Computed values

- hexafluoroacetylacetone (enol) adsorbed on AlN(0001), with NH2 on three in four of the top Al atoms and NH3 on the rest, coverage 1.00 per nm², reacted: split into C5HO2F6 (unbound) and H (on N), 1 O-H bond opened: ωB97M-V//r2SCAN+rVV10 (remark: not checked against measurements; the slab has an unscreened polarization field; other products may be lower) reactive chemisorption energy, gas-phase reference (negative = exothermic) -1.35 eV
- clean (0001) facet of α-phase Al2O3, ordered monolayer of C6H6O (R-OH → RO* + H*, R = phenyl, H* on a surface anion), 2.56 molecules/nm², 1 per cell: rev-vdW-DF2 (remark: this kind of calculation missed its lab check; such changes were mostly too negative) change in work function after coating, taken as the vacuum-level step with band bending neglected -0.42 eV